compound; system; theory; remark; result
a-TiO₂; one Ne atom, at one cell's bottleneck, in a ring of 4 Ti and 4 O atoms, centred 0.99 Å from the nearest atom of the undisturbed glass, closest contact Ne to O 2.19 Å; transition-state theory on r2SCAN+rVV10; "not checked against measurements; a learned potential made the glass; bonds of the glass change; uncertain by an order of magnitude or more; a real film may be far more permeable"; "log10 of the permeability in mol/(m s Pa) (that cell's, dilute gas, 25 °C) -54.7; log10 of the permeability in mol/(m s Pa) (that cell's, dilute gas, 200 °C) -39.7; log10 of the permeability in mol/(m s Pa) (that cell's, dilute gas, 400 °C) -32.1"
a-HfSiO₄; one Ne atom; transition-state theory on r2SCAN+rVV10; "not checked against measurements; a learned potential made the glass; uncertain by an order of magnitude or more; a real film may be far more permeable; in some cells the top is approximate, as no saddle converged"; "log10 of the permeability in mol/(m s Pa) (dilute gas, 25 °C, median over 5 cells) -27.0; log10 of the permeability in mol/(m s Pa) (dilute gas, 200 °C, median over 5 cells) -22.2; log10 of the permeability in mol/(m s Pa) (dilute gas, 400 °C, median over 5 cells) -19.7; log10 of the permeability in mol/(m s Pa) (dilute gas, 900 °C, median over 5 cells) -17.2"
low-k organosilicate glass (SiCOH) with a 1:3 CH3:Si ratio (Si₃₀C₁₀O₅₅H₃₀ supercell); one NH3 molecule; transition-state theory on r2SCAN+rVV10; "not checked against measurements; the glass is a bond-switching model; may hold only below about 10^5 Pa; uncertain by an order of magnitude or more; a real film may be far more permeable; in some cells what the saddle joins is unconfirmed, or a lower path may be missing, or the top is approximate, as no saddle converged"; log10 of the permeability in mol/(m s Pa) (dilute gas, 25 °C, median over 5 cells) -19.9
organosilicate glass (SiCOH) in porous form (methyl:Si = 2:3, cell formula Si₂₇C₁₈O₄₅H₅₄); one H2 molecule, at one cell's bottleneck, centred 2.56 Å from the nearest atom of the undisturbed glass, closest contact H to H 2.64 Å; transition-state theory on r2SCAN+rVV10; "not checked against measurements; the glass is a bond-switching model; may be far too high, as there is hardly a barrier; uncertain by an order of magnitude or more; a real film may be far more permeable"; "log10 of the permeability in mol/(m s Pa) (that cell's, dilute gas, 25 °C) -11.4; log10 of the permeability in mol/(m s Pa) (that cell's, dilute gas, 200 °C) -11.4; log10 of the permeability in mol/(m s Pa) (that cell's, dilute gas, 400 °C) -11.3"
non-crystalline SiCN hydrogenated to 39 at.% H (cell formula Si₃₆N₂₂C₂₈H₅₄); one CO molecule, at one cell's bottleneck, centred 1.87 Å from the nearest atom of the undisturbed glass, closest contact C to H 2.17 Å; transition-state theory on r2SCAN+rVV10; "not checked against measurements; the glass is a bond-switching model; for the intact gas, which may also react with the glass; the gas only turns or shifts at the saddle; uncertain by an order of magnitude or more; a real film may be far more permeable"; "log10 of the permeability in mol/(m s Pa) (that cell's, dilute gas, 25 °C) -22.2; log10 of the permeability in mol/(m s Pa) (that cell's, dilute gas, 200 °C) -19.5; log10 of the permeability in mol/(m s Pa) (that cell's, dilute gas, 400 °C) -18.1"
amorphous sp²-bonded BN; one Kr atom; transition-state theory on PBE0-D3(BJ) on r2SCAN+rVV10 geometries; "not checked against measurements; the glass is a bond-switching model; uncertain by an order of magnitude or more; a real film may be far more permeable"; "log10 of the permeability in mol/(m s Pa) (dilute gas, 25 °C, median over 5 cells) -93.2; log10 of the permeability in mol/(m s Pa) (dilute gas, 200 °C, median over 5 cells) -64.2; log10 of the permeability in mol/(m s Pa) (dilute gas, 400 °C, median over 5 cells) -49.5"
a-SiO₂ after densification; one CO2 molecule; transition-state theory on rev-vdW-DF2 on r2SCAN+rVV10 geometries; "not checked against measurements; the glass is a bond-switching model; uncertain by an order of magnitude or more; a real film may be far more permeable; in some cells a lower path may be missing"; "log10 of the permeability in mol/(m s Pa) (dilute gas, 25 °C, median over 5 cells) -55.0; log10 of the permeability in mol/(m s Pa) (dilute gas, 200 °C, median over 5 cells) -40.7; log10 of the permeability in mol/(m s Pa) (dilute gas, 400 °C, median over 5 cells) -33.4; log10 of the permeability in mol/(m s Pa) (dilute gas, 900 °C, median over 5 cells) -25.8"
C₉₆H₅₄ model of a-C:H at 36 at% H; one Kr atom, at one cell's bottleneck, in a ring of 21 C atoms, centred 1.72 Å from the nearest atom of the undisturbed glass, closest contact Kr to H 2.11 Å; transition-state theory on r2SCAN+rVV10; "not checked against measurements; the glass is a bond-switching model; uncertain by an order of magnitude or more; a real film may be far more permeable"; "log10 of the permeability in mol/(m s Pa) (that cell's, dilute gas, 25 °C) -62.8; log10 of the permeability in mol/(m s Pa) (that cell's, dilute gas, 200 °C) -44.8; log10 of the permeability in mol/(m s Pa) (that cell's, dilute gas, 400 °C) -35.7"
hydrogenated amorphous silicon nitride (SiN:H) with 20% H (modelled as Si44N62H26); one NH3 molecule; transition-state theory on rev-vdW-DF2 on r2SCAN+rVV10 geometries; "not checked against measurements; the glass is a bond-switching model; may hold only below about 10^0 Pa; for the intact gas, which may also react with the glass; uncertain by an order of magnitude or more; a real film may be far more permeable; in some cells a lower path may be missing"; log10 of the permeability in mol/(m s Pa) (dilute gas, 25 °C, median over 5 cells) -48.0
amorphous SiOCN network in which 11% of the atoms are hydrogen (simulation cell Si₄₀O₄₀N₁₈C₁₀H₁₄); one Ne atom; transition-state theory on rev-vdW-DF2 on r2SCAN+rVV10 geometries; "not checked against measurements; the glass is a bond-switching model; uncertain by an order of magnitude or more; a real film may be far more permeable; in some cells the top is approximate, as no saddle converged"; "log10 of the permeability in mol/(m s Pa) (dilute gas, 25 °C, median over 5 cells) -21.2; log10 of the permeability in mol/(m s Pa) (dilute gas, 200 °C, median over 5 cells) -18.5; log10 of the permeability in mol/(m s Pa) (dilute gas, 400 °C, median over 5 cells) -17.0"
a-AlN; one Ar atom; transition-state theory on r2SCAN on r2SCAN+rVV10 geometries; "not checked against measurements; a learned potential made the glass; uncertain by an order of magnitude or more; a real film may be far more permeable; in some cells a lower path may be missing, or one of the path's saddles is unconfirmed, so the barrier may be too low"; "log10 of the permeability in mol/(m s Pa) (dilute gas, 25 °C, median over 5 cells) -143.3; log10 of the permeability in mol/(m s Pa) (dilute gas, 200 °C, median over 5 cells) -95.6; log10 of the permeability in mol/(m s Pa) (dilute gas, 400 °C, median over 5 cells) -71.5"
non-crystalline SiCN hydrogenated to 21 at.% H (cell formula Si₄₆N₃₂C₂₆H₂₈); one H2O molecule, at one cell's bottleneck, in a ring of 11 Si, 5 C and 6 N atoms, centred 1.71 Å from the nearest atom of the undisturbed glass, closest contact H to H 1.60 Å; transition-state theory on r2SCAN+rVV10; "not checked against measurements; the glass is a bond-switching model; may hold only below about 10^1 Pa; for the intact gas, which may also react with the glass; uncertain by an order of magnitude or more; a real film may be far more permeable"; log10 of the permeability in mol/(m s Pa) (that cell's, dilute gas, 25 °C) -16.0